Within optB88-vdW//rev-vdW-DF2, the conversion of surface-bound HCOOH to surface-bound COOH and one H adatom on Ir(211) with acac preadsorbed at an areal density of 1.6 nm⁻² (1.82 nm² cell, acac: acetylacetonate) (remark: the same calculation in rev-vdW-DF2 missed its lab check on clean surfaces' barriers; the layer rearranges into a lower form than its reference; the layer has a lower arrangement that the search missed; counts from the reactant's rearranged layer; the top may be too high, as its layer is in a higher form than the reactant's; the search may have missed a lower arrangement of the layer) is found to have an activation barrier from the adsorbed reactant of 0.32 eV. Within r2SCAN, gallium-site tungsten (W_Ga) in zinc-blende GaAs [F-43m, no. 216] (charge state q = 0, spin S = 1/2) (remark: rough, as the forces aren't linear in the displacement; the force constants are rough; sensitive to a small gap between the defect's levels) is found to have a stretching force constant between W and As (the 4 nearest As) of 10.3 eV/Å². gaseous NbO2 (name: niobium dioxide) was studied in G0W0@ωB97X-D3(BJ)//ωB97X-D3(BJ) (remark: not checked against measurements), where its binding energy of occupied level 7 (counted from the highest, with levels of like energy grouped) equals 13.4 eV and its binding energy of occupied level 8 (counted from the highest, with levels of like energy grouped) equals 27.0 eV. Within HISS, N on Si's site with added H near the interface of pseudomorphic Si0.75Ge0.25 on Si(001) (within Si₀.₇₅Ge₀.₂₅, 0.3 Å from interface no. 1) (remark: one site in one model; the passivant doesn't stay bonded at the defect; not checked against measurements) is found to have a passivation reaction energy (negative if exothermic) exchanging atoms with H2 molecules (Fermi level at mid-gap of Si0.75Ge0.25) of -0.44 eV. SiH₂I adsorbed on Si-terminated IrSi(011) (axes b < a < c) carrying 7.6 preadsorbed Si per nm² (slab area 1.57 × 10⁻¹⁴ cm² per cell) was studied in rev-vdW-DF2 (remark: this method missed its lab check on clean surfaces), where its formation energy (against SiH4(g), HI(g) and H2(g)) equals -1.59 eV. Within r2SCAN, a Zn atom (bonded to 5 O; 3.37 Å from the defect) at an O vacancy holding two H (charge +2; as one H on metal and a hydroxyl; the missing O was bonded to 4 In; nearest metals In at 2.1 Å, In at 2.3 Å, In at 2.5 Å, In at 2.6 Å and Ga at 3.3 Å) in In-Ga-Zn oxide (amorphous, 4:1:1 metal atomic ratio) (remark: not checked against measurements; a learned potential made the glass; without the cell's charged background, about 0.2 eV higher per unit of positive charge; with the core hole its sign may differ) is found to have an initial-state Zn 1s binding-energy shift (relative to its element's mean in the defect-free film) of -0.36 eV and an initial-state Zn 1s binding-energy shift (relative to the same atom without the defect) of 0.03 eV. Within PBEsol, carbon-site magnesium (Mg_C) in beta-SiC (neutral, Mg relaxed off-center, resembling a vacancy-interstitial pair) (remark: from a small supercell, whose images affect the defect strongly) is found to have a distance from Mg to C (the 3 nearest C among the neighbors of Mg and of its starting site) of 2.11 Å, a stretching force constant between Mg and C (the 3 nearest C among the neighbors of Mg and of its starting site) of 5.4 eV/Å², a distance from Mg to Si (the 3 nearest Si among the neighbors of Mg and of its starting site) of 2.27 Å, a stretching force constant between Mg and Si (the 3 nearest Si among the neighbors of Mg and of its starting site) of 11.4 eV/Å², a distance from Mg to Si (the 4th nearest Si among the neighbors of Mg and of its starting site) of 2.81 Å and a stretching force constant between Mg and Si (the 4th nearest Si among the neighbors of Mg and of its starting site) of 1.4 eV/Å². Within TASK, Mg on Hf's site near the interface of monoclinic HfO2(001) on amorphous SiO2 (1.2 Å into the monoclinic HfO2 from interface 2, at a site bonded to 7 O) (remark: one site in one model; involves a charge at which the stack's own anions bond to each other; the same calculation in HSE06 missed its lab check) is found to have a transition level above valence band of monoclinic HfO2 (+2/0) of 0.58 eV and a transition level above valence band of monoclinic HfO2 (0/-1) of 0.50 eV. O-vacancy defect near the interface of an amorphous ZrO₂ film on amorphous SiO₂ (layer: amorphous ZrO₂, distance from interface 2: 4.0 Å, bonded atoms: 3 Zr) was studied in TASK (remark: one site in one model; a nearby site is lower; a lower state of another sort isn't counted; a lower structure may be missing; the same calculation in HSE06 missed its lab check), where its transition level above valence band of amorphous ZrO2 (+2/+1) equals 2.51 eV. Within PW6B95-D3(BJ)//ωB97X-D3(BJ), the gas-phase protolysis RuHF4 + H2 → RuH2F3 + HF (remark: the same calculation in ωB97M-V missed its lab check on transition metals' reaction enthalpies; a species has a lower, rearranged form; a species is a high-lying doublet, not what would really form) is found to have a reaction enthalpy at 298 K of 82.0 kJ/mol. Within r²SCAN+rVV10, a reconstructed hydroxylated tetragonal SrTiO₃(001), SrO-terminated, with OH bridging two Sr and lattice OH, after replacing 6.6 OH per nm² by F (periodic surface cell, 1.21 nm² in area) (remark: from a provisional projection) is found to have a mean ICOHP of the intact back bonds to O before the modification (surface Sr bonded to 2 F of the added atoms) of -0.66 eV and a mean ICOHP of the intact back bonds to O after the modification (surface Sr bonded to 2 F of the added atoms) of -0.63 eV. A sodium interstitial defect complexed with silicon-site germanium (Naᵢ–Ge_Si) in alpha-quartz SiO₂ (charge 0, spin 1/2, about C1 symmetry, nucleus: O with 1 Si at 1.60 Å, 1 Ge at 1.84 Å and 1 Na at 2.34 Å, 1.84 Å from the atom with the most spin) was studied in r²SCAN on HSE06 geometries (remark: this charge is never the stable one), where its quadrupole coupling eQVzz/h of ¹⁷O equals -5.39 MHz and its net spin on the atom (in its Voronoi cell) equals 0.025 electrons.